First-principles data

formula & space group & method & N(E) within ~0.4 eV of E_F [states/eV per atom] \\
\hline
TaNbPt2Pd8 & C2/m, #12 & r2SCAN & 0.602 \\